DFT results

rev-vdW-DF2 predicts that the elementary step HCOOH* + * → COOH* + H* on Rh(211) (remark: not checked against measurements) has a reaction energy (each species adsorbed separately) of -0.56 eV.
LDA predicts that w-ZnO:Cd with Cd at 25% of cation sites (fully relaxed, single Zn36Cd12O48 SQS) (remark: not checked against measurements) has a lattice constant a of 3.278 Å and a lattice constant c of 5.262 Å.
PBE0-D3(BJ)//ωB97X-D3(BJ) gives the gas-phase oxidative addition Pt(acac)2 + SiH4 → PtH(SiH3)(acac)2 (acac: acetylacetonate) (remark: the same calculation in ωB97M-V missed its lab check on activation energies) an activation enthalpy at 298 K (from separated reactants, singlet path) of 105.0 kJ/mol.
PBE0-D3(BJ)/SMD//B3LYP-D4 predicts that the aqueous cleavage of the Si-O bond of Si(CH=CH2)(OH)2-OSiH3 (a cluster model of a low-k film or a silane's monolayer) by H3PO4 (3 additional explicit H₂O, etchant at 1 mol L⁻¹, associative reaction path) (remark: this method missed its lab check) has a Gibbs energy barrier at 25 °C (largest rise from the reactants or any minimum reached first) of 78.8 kJ/mol and a log10 of the Eyring rate per bond in s⁻¹ (25 °C, 1 mol/L of etchant) of -1.0.
LAK + Boltzmann transport with a constant mean free path gives Chevrel phase LuMo6S8 (relaxed using the r2SCAN functional) (remark: not checked against measurements) a transverse orbital magnetoresistance Δρ/ρ (averaged over three axes, with field times mean free path at 100 T nm) of 1.2 %, a transverse orbital magnetoresistance Δρ/ρ (averaged over three axes, with field times mean free path at 1000 T nm) of 28 %, a longitudinal orbital magnetoresistance Δρ/ρ (averaged over three axes, with field times mean free path at 100 T nm) of 0.45 % and a longitudinal orbital magnetoresistance Δρ/ρ (averaged over three axes, with field times mean free path at 1000 T nm) of 15 %.
PBEsol + defect scattering theory gives orthorhombic titanium monosilicide (Pnma) (remark: not checked against measurements; this defect holds the excess only below a site fraction of about 6e-11 at 400 °C; only the initial slope, as a whole at.% may add far less) a residual resistivity per at.% of excess Ti (dilute limit, with Si vacancy as the compensating defect) of 252 μΩ cm and a residual resistivity per at.% of excess Si (dilute limit, with Ti vacancy as the compensating defect) of 210 μΩ cm.
ωB97M-V//ωB97X-D3(BJ) gives neutral loss of CO on electron ionization of gaseous MoBr(CO)4 (products: MoBr(CO)3⁺ + CO + 2 e⁻) (remark: not checked against measurements; far from the other functionals) a thermochemical threshold energy at 0 K of 9.10 eV.
rev-vdW-DF2 gives the band of the bend of OH bonded to two Al and Hf (mixed with the rock of CH3 bonded to O; the highest in wavenumber of 3 such; one mode per cell) at the reacting site after the step O-H* + Hf(MeCp)2Me(OMe) → O-Hf(MeCp)2(OMe)* + CH4 on surface-hydroxylated α-Al2O3(0001) with bridge-bonded OH at an areal density of 15.3 nm⁻² (simulation cell of 1.4 nm²) (remark: such values missed their lab check in r2SCAN+rVV10; the product may have lower forms) a harmonic wavenumber of 1130 cm-1.
ωB97X-D3(BJ) gives gaseous PdCpF⁺ (doublet, cation of: (cyclopentadienyl)fluoropalladium) a Hirshfeld charge on the Pd atom of 0.91 e, a Hirshfeld charge on the cyclopentadienyl ligand of 0.46 e, a Hirshfeld charge on the F atom of -0.36 e, a Hirshfeld spin population on the Pd atom of 0.47, a Hirshfeld spin population on the cyclopentadienyl ligand of 0.45 and a Hirshfeld spin population on the F atom of 0.07.
ωB97M-V//ωB97X-D3(BJ) gives neutral loss of NH2 on electron ionization of gaseous Ga(NH2)2 (products: Ga(NH2)⁺ + NH2 + 2 e⁻) (remark: not checked against measurements) a thermochemical threshold energy at 0 K of 10.06 eV.
rev-vdW-DF2 gives SiF3 adsorbate on NiSi2(111), Si-terminated a shortest bond from adsorbate Si to surface Si of 2.33 Å and a F-Si bond length within the adsorbate of 1.60 Å.
optB88-vdW//rev-vdW-DF2 predicts that Pt(CH2CHCH2)(CH2CHCH) adsorbed on Si-terminated PtSi(011) (axes b < a < c) (remark: the same calculation in rev-vdW-DF2 missed its lab check) has a formation energy (against Pt(s), CH4(g) and H2(g)) of 4.04 eV.